First-principles data

We ran MACE-MPA-0+D3(BJ) (machine-learned potential) on SnSi2O6 (space group #5) (uniaxial [100] strain of +1%, laterally clamped) and found that its energy relative to the unstrained cell is 0.262 meV/atom and its uniaxial stress, positive in tension is 0.606 GPa.
We ran PBE+D3(BJ) on diindium trisulfide (space group #166) ([1-100] axis strained uniaxially by -1%) and found that its energy relative to the unstrained cell is 0.678 meV/atom and its uniaxial stress, positive in tension is -0.963 GPa.
When SnSi3CGe3 (space group #8) (+1.5% equibiaxial strain in (100)) is calculated with GFN1-xTB (tight binding), the energy relative to the unstrained cell is 4.867 meV/atom and the mean in-plane stress, positive in tension is 2.490 GPa.
When Ta3NbSe16I2 (space group F222) (+1% uniaxial strain along [001]) is calculated with PET-OMat-S+D3(BJ) (machine-learned potential), the energy relative to the unstrained cell is 0.431 meV/atom and the uniaxial stress, positive in tension is 0.542 GPa.
We ran DFT (PBEsol) on GaAl3O6 (space group R3) (+1.5% biaxial strain in the (11-20) plane, other dimensions held) and found that its energy relative to the unstrained cell is 6.258 meV/atom and its mean in-plane stress, positive in tension is 7.807 GPa.
When orthorhombic zinc germanium dinitride (under biaxial strain of +2.4% in the (010) plane, other dimensions fixed) is calculated with SevenNet-0 (machine-learned potential), the energy relative to the unstrained cell is 15.38 meV/atom and the mean in-plane stress, positive in tension is 8.329 GPa.
We ran MACE-MPA-0 (machine-learned potential) on CaIn2Si2 (space group P4mm) (+1% biaxial strain in the (001) plane) and found that its energy relative to the unstrained cell is 0.618 meV/atom and its mean in-plane stress, positive in tension is 0.311 GPa.
We ran SevenNet-l3i5 (machine-learned potential) on IrLi (space group #187) (+4.5% shear, axes [0001] and [11-20]) and found that its energy relative to the unstrained cell is 1.502 meV/atom and its shear stress is 0.776 GPa.